DFT results

trigonal Y2In2SeS3 [#156] | HSE | ε_inf 7.52 | index of refraction 2.74 | Δn 0.138 | R (below E_g) 0.217 | electronic polarizability α_e 33.9 Å³ per formula unit
trigonal Cs3Sb2Br9 [#164] | r²SCAN and r²SCAN+rVV10 | ε_inf 4.27 | ionic dielectric constant 6.73 | index of refraction 2.07 | Δn 0.017 | R (below E_g) 0.121 | electronic polarizability α_e 63.9 Å³ per formula unit
Fe-langasite Sr3Fe3NbSi2O14 | r²SCAN+U and HSE06 | ε_inf 3.57 | index of refraction 1.89 | Δn 0.098 | R (below E_g) 0.095 | electronic polarizability α_e 34.0 Å³ per formula unit | maximum polar LO phonon wavenumber 1016 1/cm
orthorhombic Zn2Ni11O13 [#71] | HSE | ε_inf 4.98 | index of refraction 2.23 | Δn 0.009 | R (below E_g) 0.145 | electronic polarizability α_e 32.7 Å³ per formula unit
grattarolaite (Fe3O3(PO4)) [#160] | r²SCAN+U and HSE06 | ε_inf 4.14 | ionic dielectric constant 6.80 | index of refraction 2.04 | Δn 0.050 | R (below E_g) 0.116 | electronic polarizability α_e 15.6 Å³ per formula unit
AgZnAlF6 [P-31c] | r²SCAN | ε_inf 2.22 | ionic dielectric constant 3.71 | index of refraction 1.49 | Δn 0.019 | R (below E_g) 0.039 | electronic polarizability α_e 8.14 Å³ per formula unit
Ag2MnF5 [C2/c] | HSE | ε_inf 2.76 | index of refraction 1.66 | Δn 0.080 | R (below E_g) 0.062 | electronic polarizability α_e 9.78 Å³ per formula unit
Sr2InTiS5 [Cmc21] | r²SCAN and HSE06 | ε_inf 5.58 | ionic dielectric constant 9.37 | index of refraction 2.36 | Δn 0.088 | R (below E_g) 0.164 | electronic polarizability α_e 30.2 Å³ per formula unit
triclinic KYHP3O10 [#2] | HSE | ε_inf 2.49 | index of refraction 1.58 | Δn 0.037 | R (below E_g) 0.050 | electronic polarizability α_e 16.3 Å³ per formula unit
triclinic C14H8CuF4N4O4 [#2] | r²SCAN+rVV10 and HSE06 | ε_inf 2.62 | ionic dielectric constant 0.88 | index of refraction 1.62 | Δn 0.272 | R (below E_g) 0.056 | electronic polarizability α_e 30.2 Å³ per formula unit
rhombohedral Ca3NiMnO6 [#167] | r²SCAN+U and HSE06 | ε_inf 4.27 | ionic dielectric constant 10.4 | index of refraction 2.07 | Δn 0.163 | R (below E_g) 0.121 | electronic polarizability α_e 15.7 Å³ per formula unit
Sr2BiTaO6 [C2/m] | r²SCAN | ε_inf 4.99 | index of refraction 2.23 | Δn 0.034 | R (below E_g) 0.146 | electronic polarizability α_e 20.2 Å³ per formula unit | maximum polar LO phonon wavenumber 666 1/cm